First-principles data

formula & space group & theory & calculated non-polar reference's band gap [eV] \\
\hline
wurtzite gallium nitride & - & DFT-r2SCAN & 1.87 \\
Ca2AgWO6 & P1 & DFT-r2SCAN & 0.64 \\